DFT results

Calculations on an ordered monolayer of the thiol C12H10S (R-SH → RS* + H*, R = biphenyl-4-yl, H* on a surface anion) on ZrO2(-111) (monoclinic, clean surface) with BEEF-vdW on rev-vdW-DF2 geometries (remark: not checked against measurements; a small difference, which magnifies errors; at one density or more, protons moved, so the layer isn't quite the equation's product) yield a ΔE per added molecule (2.25 → 4.51 molecules/nm², ΔE < 0 favorable) of -0.4 eV.
Calculations on HF on the fluorinated α-Al2O3 (1-102) face with 8.2 on-top F and 8.2 bridging F per square nanometre (associative (non-dissociative) adsorption at 0.82 nm⁻²) with r2SCAN+rVV10 (remark: partly dissociated, with a bond stretched by over 18%; the surface is metastable, as it has a lower form; a bond of the surface opens) yield a net charge of the adsorbed species by Bader partitioning of -0.05 e and an E_vac(after adsorption) − E_vac(before adsorption) of -1.21 eV.
With r2SCAN, we obtain for an O vacancy holding one H in amorphous Ga-Zn oxide (Ga:Zn = 2:1) (Ga–H configuration (1.61 Å), 2.60 Å between H and the closest O, charge state q = +1) (remark: a learned potential made the glass; this method's wavenumbers just missed their lab check) a top harmonic frequency among the H vibrations of 1709 cm⁻¹ and a QB(H) of -0.46 e.
With rev-vdW-DF2, we obtain for the reaction cyclo[C(CH2CH3)CH2CHCHCHCH]* → PhEt* + H* on Ru(10-11) (PhEt: ethylbenzene) (remark: not checked against measurements) an energy change of the surface reaction, each species adsorbed on its own of -0.78 eV.
Calculations on the reaction aniline → NHPh* + H* (by N-H scission) on bare Cu(100) (1.01 nm² cell, gas at 10 Pa) with transition-state theory on r2SCAN+rVV10 (remark: this method missed its lab check on sticking probabilities) yield a kB T² d ln k/dT for the reaction from the adsorbed state at 250 °C of 1.00 eV, a lg(A/s⁻¹) for the forward reaction of the adsorbed reactant, T = 250 °C of 12.9, a lg(k/s⁻¹) for the reaction starting from the adsorbed state, 250 °C of 3.2, a log10 kr (reverse reaction, kr in s⁻¹) at 250 °C of 2.8 and a log10 γ (γ = reaction probability per collision) at 250 °C of -1.2.
With rev-vdW-DF2, we obtain for the reaction Ir(acac)(CO)* → Ir(acac)* + CO* on Ir(211) (acac: acetylacetonate) (remark: this method missed its lab check) an activation barrier relative to the adsorbed reactant of 0.15 eV.
Calculations on the gas-phase oxidative addition RhCp(CO) + HI → RhHCpI(CO) with r2SCAN-D4//ωB97X-D3(BJ) (remark: the same calculation in ωB97M-V missed its lab check on transition metals' reaction enthalpies) yield an enthalpy of reaction at 298 K of -224.9 kJ mol⁻¹.
Calculations on a Rh_Si center in 4H-silicon carbide (hexagonal Si site, spin moment 0 μB in charge state +1 and 1 μB in charge state 0) with r2SCAN (remark: this method missed its lab check) yield a donor level (+/0) above Ev of 1.27 eV and a donor level (+/0) below Ec of 1.33 eV.
Calculations on a Ga atom (bonded to 5 O; 3.62 Å from the defect) at interstitial H (charge -1; as H on metal; nearest metals Zn at 1.6 Å, Ga at 1.8 Å, Ga at 2.7 Å, Ga at 3.4 Å and Ga at 3.4 Å) in amorphous In-Ga-Zn oxide (In:Ga:Zn = 1:4:1) with r2SCAN (remark: such values missed their lab check; a learned potential made the glass; usually not the lowest form at this charge) yield a NQCC C_Q for Ga-71 of -18.0 MHz and an asymmetry parameter of the nuclear quadrupole interaction of 0.26.
With PBEsol, we obtain for antipolar orthorhombic (Pbca) ZrO2 with In on 3.12% of the cation sites and Ta on 3.12% of the cation sites (stress-free, one quasi-random Zr30InTaO64 cell) (remark: not checked against measurements) an energy referenced to the polar Pca21 structure of -11.7 meV per formula unit.
Calculations on rutile TiO2 with 1 Y for Ti and 1 Ta for Ti in 8 formula units (lowest arrangement found, stress-free, space group Cm, the ideal rutile cell's axes a ≤ b) with PBEsol (remark: not checked against measurements; the cell is polar, so this may be a frozen ferroelectric's response; undoped rutile TiO2 comes out much too soft; includes local shifts around the defects) yield a P_ionic from formal oxidation states of 5.6 μC/cm2.
Calculations on the gas-phase dissociative electron attachment e⁻ + SnCl4(SMe2) → SnCl3(SMe2) + Cl⁻ with r2SCAN-D4//ωB97X-D3(BJ) (remark: not checked against measurements) yield a thermochemical reaction threshold ΔE(0 K) of -0.25 eV.
Calculations on the gas-phase dissociative electron attachment e⁻ + CoBr → Co⁻ + Br with ωB97M-V//ωB97X-D3(BJ) (remark: not checked against measurements; the double hybrid and the other functionals disagree) yield a thermochemical reaction threshold ΔE(0 K) of 2.57 eV.
Calculations on the polar dissociation of an isolated FCO molecule to CF⁺ and O⁻ by electron impact with B2GP-PLYP-D3(BJ)//ωB97X-D3(BJ) (remark: not checked against measurements) yield a thermochemical reaction threshold ΔE(0 K) of 14.72 eV.
Calculations on the etch step (*Si)SiF3 + HF(g) → *SiH + SiF4(g) (HF breaking the last Si-Si back bond; once the site has reacted with 2 F2) on mono-F-terminated Si(100)-(2×1) (one F bonded to each dimer atom) (in-plane supercell area: 1.18 nm2) with r2SCAN+rVV10 yield a r(Si-F) at the TS, bond formed of 1.83 Å, a r(Si-H) at the TS, bond formed of 1.93 Å, an interatomic F-H distance in the activated complex (bond cleaved by the reaction) of 1.09 Å, a Si-Si interatomic distance at the saddle point, a bond the reaction breaks of 2.68 Å and a lower bound for the TS imaginary mode (magnitude) of 719 cm⁻¹.
Calculations on the aqueous cleavage of the Si-N bond of Si(NH2)2F-NHSiH3 (a cluster model of silicon nitride) by water (helped by acetic acid) (microsolvated by 3 extra waters, 1 mol/L etchant, associative route) with PBE0-D3(BJ)/SMD//B3LYP-D4 (remark: this method missed its lab check; in ωB97M-V/SMD it lies below a neighboring minimum, so is no barrier from that side) yield a ΔG(separated reactants → TS2) at 25 °C (H transfer) of -8.5 kJ mol⁻¹.